Computed values

Formula & Symmetry & Case & Method & Remark & Result \\
\hline
monoclinic Ga2In2Te3Se3 & Cm & - & PBEsol+D3 & doubtful: the gap is so narrow that the bands may be inverted & hole effective mass (harmonic mean over directions) 0.420 m₀ \\
orthorhombic PdRb2S2 & Cmc21 & - & DFT-PBEsol & doubtful & hole effective mass (harmonic mean over directions) 1.728 m₀ \\
monoclinic InAuGeSe2S2 & C2 & - & DFT-HSE06 & doubtful & hole effective mass (harmonic mean over directions) 0.423 m₀ \\
Ga4Al3Sb3As4 & Imm2 & - & DFT-PBEsol & doubtful: the gap is so narrow that the bands may be inverted & hole effective mass (harmonic mean over directions) 0.085 m₀ \\
orthorhombic WBi2O6 & Aea2 & - & DFT-PBEsol & - & hole effective mass (harmonic mean over directions) 4.227 m₀ \\
monoclinic HfLi2K2S4 & C2/m & +1.12% shear strain between [010] and [001] & r²SCAN+rVV10+SOC & doubtful & hole effective mass (harmonic mean over directions) 0.755 m₀ \\
rhombohedral BiFeO3 & R3c & - & r²SCAN+rVV10 & doubtful & hole effective mass (harmonic mean over directions) 1.519 m₀ \\
CH6BF4N3 & R3m & at 4 GPa & DFT (LDA) & - & hole effective mass (harmonic mean over directions) 2.787 m₀ \\
tetragonal Bi3Sr4Li4Sb & I4mm & -0.75% uniaxial strain along [100] & BLYP+D3(BJ) & doubtful & hole effective mass (harmonic mean over directions) 0.203 m₀ \\
θ-Al2O3 & C2/m & +3.6% uniaxial strain along [100] & DFT-r2SCAN & - & hole effective mass (harmonic mean over directions) 4.022 m₀; elastic strain energy 7.809 meV per atom; uniaxial stress (tension positive) 7.736 GPa \\
orthorhombic ScBiCu2Se4 & Amm2 & - & mBEEF & - & hole effective mass (harmonic mean over directions) 0.622 m₀; median of the energy distribution of optical transitions 3.032 eV \\
cubic InBr & Pm-3m & - & DFT-r2SCAN & - & hole effective mass (harmonic mean over directions) 0.270 m₀ \\
monoclinic Nb2TaAsO10 & Cm & at 8 GPa & DFT-PBEsol & - & hole effective mass (harmonic mean over directions) 1.743 m₀ \\
triclinic C5H4N2O3Te2 & P-1 & - & r²SCAN+D3(BJ) & doubtful & hole effective mass (harmonic mean over directions) 2.272 m₀ \\
defect chalcopyrite Al2CdS4 & - & - & PBEsol+D3 & doubtful & hole effective mass (harmonic mean over directions) 1.879 m₀ \\
orthorhombic MoS3 & Pnma & +1.2% biaxial strain in the (001) plane & r²SCAN+rVV10 & - & hole effective mass (harmonic mean over directions) 1.127 m₀; elastic strain energy 1.143 meV per atom; average in-plane stress (tensile positive) 0.730 GPa \\
cubic RhPbRbF6 & F-43m & - & DFT-PBEsol & doubtful & hole effective mass (harmonic mean over directions) 5.175 m₀ \\
rhombohedral As2S2Se & R3m & - & rev-vdW-DF2 & doubtful & hole effective mass (harmonic mean over directions) 0.559 m₀ \\
Sn2ZnCdTe4 & P3m1 & +2% biaxial strain in the (0001) plane, other dimensions held & rev-vdW-DF2 & doubtful: the gap is so narrow that the bands may be inverted & hole effective mass (harmonic mean over directions) 0.310 m₀ \\
hexagonal InB2N3 & P63/m & - & DFT (LDA) & - & hole effective mass (harmonic mean over directions) 1.589 m₀ \\
trigonal PtNiO4 & P-3m1 & -2% uniaxial strain along [0001] & r²SCAN+rVV10 & - & hole effective mass (harmonic mean over directions) 2.409 m₀; elastic strain energy 0.630 meV per atom; uniaxial stress (tension positive) -0.974 GPa \\
PbBi2HfO6 & R3 & - & DFT-r2SCAN & - & hole effective mass (harmonic mean over directions) 0.944 m₀; median of the energy distribution of optical transitions 6.192 eV \\
trigonal Mo2ZrO8 & P-3m1 & +1% uniaxial strain along [1-100] & r²SCAN+D3(BJ) & doubtful: it relaxed to a cell whose proportions differ from the given one's by over 8% & hole effective mass (harmonic mean over directions) 2.573 m₀; elastic strain energy 0.292 meV per atom; uniaxial stress (tension positive) 0.599 GPa \\
tetragonal ZnAuAgSiS4 & I-4 & -1% biaxial strain in the (001) plane & DFT-PBEsol & doubtful & hole effective mass (harmonic mean over directions) 0.897 m₀ \\
BaSrAl2F10 & C2 & on the lattice of BaSrGa2F10 & DFT-HSE06 & doubtful & hole effective mass (harmonic mean over directions) 7.651 m₀ \\
rhombohedral Ge3Bi2Te6 & R-3m & +3.6% shear strain between [1-100] and [0001] & rev-vdW-DF2 & - & hole effective mass (harmonic mean over directions) 0.100 m₀; elastic strain energy 3.017 meV per atom; τ_shear 0.663 GPa \\
monoclinic TiAg2S3 & Cc & - & DFT-PBEsol & - & hole effective mass (harmonic mean over directions) 0.896 m₀ \\
orthorhombic CH4N2O & Pnma & - & r²SCAN+D3(BJ)-ATM+SOC & - & hole effective mass (harmonic mean over directions) 3.100 m₀ \\
tetragonal LuBaTe2Br & P4/mmm & - & WC & - & hole effective mass (harmonic mean over directions) 0.333 m₀; Hill-averaged shear modulus GH 21.77 GPa; VRH Young's modulus 55.70 GPa; elastic constant C11 88.20 GPa; elastic constant C12 21.04 GPa \\
LaY3Ge2Mo2O16 & C2 & - & DFT-r2SCAN & doubtful & hole effective mass (harmonic mean over directions) 4.255 m₀ \\
cubic BaCsP & F-43m & - & SCAN+rVV10 & - & hole effective mass (harmonic mean over directions) 1.031 m₀; median of the energy distribution of optical transitions 3.477 eV \\
rhombohedral GaS & R-3m & -1% biaxial strain in the (10-10) plane & vdW-DF & - & hole effective mass (harmonic mean over directions) 0.479 m₀ \\